Calculations on Zn incorporated on the B sublattice in BAlSb₂ (R3m) (1 of 7 replaced) with PBE+D3(BJ) (remark: doubtful: it includes the strain energy of another functional's geometry) yield a ΔE_sub of -1.69 eV.
With PET-OMAD-S (machine-learned potential), we obtain for W incorporated on the Nb sublattice in ScNbSi₄ (I4/mmm) (1 of 4 replaced) a ΔE_sub of 1.46 eV.
Calculations on Cu incorporated on the Ca sublattice (site 1 of 3) in CaZnO₂ (P3m1) (1 of 12 replaced) with vdW-DF-C09 (remark: doubtful: it includes the strain energy of another functional's geometry) yield a ΔE_sub of 5.56 eV.
With PET-MAD-S 1.6 (machine-learned potential), we obtain for Cl incorporated on the S sublattice (site 3 of 5) in ordered TaMoS₂.₅Te₁.₅ (Cm) (1 of 10 replaced) (remark: doubtful: it includes the strain energy of another functional's geometry) a ΔE_sub of -0.22 eV.